{"formula": "silicon (Si)", "case": "complex formed by Ga at a substitutional site and a single vacancy, charge -1, spin 1, about C3v symmetry, nucleus: Si with 4 Si at 2.36 to 2.37 Å, 3.97 Å from the atom with the most spin, mean of 6 alike", "xc": "HSE06", "remark": "the isotropic part lacks core polarization", "²⁹Si isotropic hyperfine coupling constant [MHz]": -11.9, "anisotropic HF interaction constant b for ²⁹Si (defined by A∥ = a + 2b) [MHz]": -2.03}